DFT results

Pb2MgI6 (C2/m) (ε_[010] = -1.5%, uniaxial) was studied in rVV10, where its calculated lowest direct band-gap energy E_dir equals 2.394 eV.